Computed values

Within LAK on r²SCAN geometries, an In atom (neighbours O at 2.11, 2.19, 2.21, 2.23 and 2.41 Å; H at 1.76 Å; nearest metal Ga at 3.01 Å; 1.76 Å from the defect) at interstitial H (charge -1; as H on metal; nearest metals In at 1.8 Å, In at 2.8 Å, Zn at 3.1 Å, Ga at 3.1 Å and Zn at 3.3 Å) in InGaZnO4 quenched into the amorphous state at 270 K ps⁻¹ (remark: such values missed their lab check, which had only other elements; a learned potential made the glass; usually not the lowest form at this charge) is found to have a quadrupole coupling C_Q of ¹¹⁵In of -318 MHz and a field-gradient asymmetry η of 0.21. Within r²SCAN, an In atom (bonded to 5 O and 1 H; to 5 O without the defect; 1.92 Å from the defect) at an O vacancy holding one H (charge +1; as H on metal; the missing O was bonded to 3 In and 1 Zn; nearest metals In at 1.9 Å, Zn at 2.0 Å, In at 2.5 Å, In at 3.1 Å and Zn at 3.5 Å) in amorphous In-Ga-Zn oxide (In:Ga:Zn = 4:2:3) (remark: such values missed their lab check, which had only other elements; a learned potential made the glass; the sign means little, as η is near 1) is found to have a quadrupole coupling C_Q of ¹¹⁵In of -248 MHz and a field-gradient asymmetry η of 0.93. Within r²SCAN, an In atom (bonded to 6 O; 3.50 Å from the defect) at an O vacancy (charge +2; the missing O was bonded to 3 In and 1 Zn; nearest metals In at 2.1 Å, Zn at 2.5 Å, In at 2.6 Å, In at 2.6 Å and In at 3.5 Å) in amorphous indium zinc oxide with an atomic In:Zn ratio of 1:1 (remark: such values missed their lab check, which had only other elements; a learned potential made the glass; includes a lasting rearrangement of the glass) is found to have a quadrupole coupling C_Q of ¹¹⁵In of -210 MHz and a field-gradient asymmetry η of 0.21. An In atom (bonded to 5 O; 3.83 Å from the defect) at an O vacancy holding one H (charge +1; as H on metal; the missing O was bonded to 1 In, 1 Ga and 1 Zn; nearest metals Ga at 1.7 Å, Zn at 2.1 Å, In at 2.1 Å, In at 3.6 Å and In at 3.8 Å) in amorphous mixed oxide of indium, gallium and zinc in the atomic proportions 2:1:1 was studied in LAK on r²SCAN geometries (remark: such values missed their lab check, which had only other elements; a learned potential made the glass), where its quadrupole coupling C_Q of ¹¹⁵In equals -232 MHz. An In atom (bonded to 6 O; 2.56 Å from the defect) at interstitial H (charge -1; as a hydroxyl; nearest metals In at 2.6 Å, Zn at 2.7 Å, In at 2.8 Å, Zn at 2.8 Å and Zn at 2.9 Å) in amorphous indium zinc oxide with an atomic In:Zn ratio of 1:2 was studied in r²SCAN (remark: such values missed their lab check, which had only other elements; a learned potential made the glass; metals trap two of the electrons, and in HSE06 such forms are almost never as stable as charge +1; includes a lasting rearrangement of the glass), where its quadrupole coupling C_Q of ¹¹⁵In equals -141 MHz and its field-gradient asymmetry η equals 0.10. Within LAK on r²SCAN geometries, an In atom (bonded to 6 O; to 5 O without the defect; 2.50 Å from the defect) at interstitial H (charge -1; as a hydroxyl; nearest metals Zn at 2.3 Å, In at 2.5 Å, Zn at 2.5 Å, In at 2.6 Å and Ga at 2.7 Å) in amorphous mixed oxide of indium, gallium and zinc in the atomic proportions 2:1:2 (remark: such values missed their lab check, which had only other elements; a learned potential made the glass; it may ionize in a larger cell; metals trap two of the electrons, and in HSE06 such forms are almost never as stable as charge +1; includes a lasting rearrangement of the glass; the sign means little, as η is near 1) is found to have a quadrupole coupling C_Q of ¹¹⁵In of 149 MHz. Within LAK on r²SCAN geometries, an In atom (bonded to 5 O; to 6 O without the defect; 2.17 Å from the defect) at an O vacancy (charge +2; the missing O was bonded to 3 In; nearest metals In at 2.2 Å, In at 2.2 Å, In at 2.8 Å, In at 3.3 Å and In at 3.6 Å) in amorphous In-Zn oxide (In:Zn = 2:1) (remark: such values missed their lab check, which had only other elements; a learned potential made the glass; includes a lasting rearrangement of the glass) is found to have a quadrupole coupling C_Q of ¹¹⁵In of 176 MHz. Within r²SCAN with semicore states, an In atom (bonded to 6 O at 2.03 to 2.42 Å) in amorphous mixed oxide of indium, gallium and zinc in the atomic proportions 2:2:1 (defect-free, quenched sample 8) (remark: such values missed their lab check, which had only other elements; a learned potential made the glass) is found to have a quadrupole coupling C_Q of ¹¹⁵In of -334 MHz. Within LAK on r²SCAN geometries, an In atom (bonded to 6 O at 2.12 to 2.39 Å) in amorphous mixed oxide of indium, gallium and zinc in the atomic proportions 10:1:1 (defect-free, quenched sample 1) (remark: such values missed their lab check, which had only other elements; a learned potential made the glass) is found to have a quadrupole coupling C_Q of ¹¹⁵In of -194 MHz. Within LAK on r²SCAN geometries, an In atom (bonded to 6 O at 2.09 to 2.21 Å) in amorphous mixed oxide of indium, gallium and zinc in the atomic proportions 3:2:1 (defect-free, quenched sample 1) (remark: such values missed their lab check, which had only other elements; a learned potential made the glass; the sign means little, as η is near 1) is found to have a quadrupole coupling C_Q of ¹¹⁵In of -85 MHz. Within r²SCAN, an In atom (with a share of the trapped electrons; neighbours O at 2.22, 2.26, 2.30, 2.34 and 2.35 Å; nearest metal Zn at 2.60 Å; 2.82 Å from the defect) at interstitial H (charge -1; as a hydroxyl; nearest metals Zn at 2.5 Å, In at 2.8 Å, In at 2.8 Å, Ga at 3.0 Å and Ga at 3.1 Å) in amorphous In-Ga-Zn oxide (In:Ga:Zn = 4:1:1) (remark: such values missed their lab check, which had only other elements; a learned potential made the glass; it may ionize in a larger cell; metals trap two of the electrons, and in HSE06 such forms are almost never as stable as charge +1) is found to have a quadrupole coupling C_Q of ¹¹⁵In of -272 MHz and a field-gradient asymmetry η of 0.71. An In atom (bonded to 6 O; 3.81 Å from the defect) at an O vacancy holding one H (charge +1; as H on metal; the missing O was bonded to 3 In and 1 Ga; nearest metals Ga at 1.7 Å, In at 2.2 Å, In at 2.5 Å, Ga at 3.3 Å and In at 3.4 Å) in amorphous indium gallium oxide with an atomic In:Ga ratio of 3:1 was studied in HSE06 on r²SCAN geometries (remark: such values missed their lab check, which had only other elements; a learned potential made the glass), where its quadrupole coupling C_Q of ¹¹⁵In equals -172 MHz.